First-principles data

Na<sub>6</sub>S<sub>5</sub>O (space group No. 157), +3.6% biaxial strain in the (0001) plane / PBEsol / strain normal to the (0001) plane 0.457 %
GeBi<sub>2</sub>Sb<sub>2</sub>Se<sub>7</sub> (space group No. 156), +1% biaxial strain in the (0001) plane / rVV10 / strain normal to the (0001) plane -1.073 %
Pd<sub>2</sub>AuAg (space group No. 25) / SevenNet-0 (machine-learned potential) / formation energy -0.05 eV/atom
Sc2Nb2AuAg (space group P-1), P-1 order / optB86b-vdW (remark: doubtful: it includes the strain energy of another functional's geometry) / formation energy -0.13 eV/atom